First-principles data

crystal, symmetry, method, result
tetragonal Tl2HgF6, P4/nmm, "the learned potential PET-MAD, at its own relaxed structure and not DFT's", volume by a learned potential 19.55 Å³ per atom; formation energy by a learned potential -1.796 eV per atom; energy above rivals by a learned potential 33 meV per atom
LiLaSiO4, Pna21, DFT (r2SCAN), theoretical band gap 5.01 eV
BeMoO4, P3121, r2SCAN+U, net moment 0.00 μB per atom
tetragonal Li2PtH2, I4/mmm, the RPA on formation and cohesion (on PBE's orbitals), formation energy by the RPA -0.48 eV per atom